Computed values

1. H2 adsorbed on Mo(110) precovered with 1.7 PhMe per nm², cell cross-section 1.75 nm^2: RPBE//rev-vdW-DF2 (remark: the same calculation in rev-vdW-DF2 missed its lab check on clean surfaces; it may split as it lands; the search may have missed a lower arrangement of the layer; the clean surface's cell may differ in width) ΔE_ads relative to the clean surface (positive = weaker adsorption) 0.08 eV
2. HCOO adsorbate on Rh(211) precovered with ethylcyclopentadienyl at an areal density of 1.7 nm⁻², cell cross-section 1.78 nm^2: RPBE//rev-vdW-DF2 (remark: the same calculation in rev-vdW-DF2 missed its lab check on clean surfaces; the clean surface's cell may differ in width) ΔE_ads relative to the clean surface (positive = weaker adsorption) -0.12 eV
3. SiH3CH3 adsorbed on Si-terminated tetragonal WSi2(112) precovered with 18.5 W per nm², 1.24 nm² cell: rev-vdW-DF2 (remark: this method missed its lab check on clean surfaces; an adsorbed state may be short-lived; it may split as it lands; the layer is metastable; it binds differently on the clean surface) ΔE_ads relative to the clean surface (positive = weaker adsorption) -2.52 eV
4. COOH adsorbed on Ru(0001) precovered with 1.3 dmbd per nm², 1.59 nm² cell, dmbd: 2,3-dimethylbutadiene: optB88-vdW//rev-vdW-DF2 (remark: the same calculation in rev-vdW-DF2 missed its lab check on clean surfaces; the clean surface's cell may differ in width) ΔE_ads relative to the clean surface (positive = weaker adsorption) -0.22 eV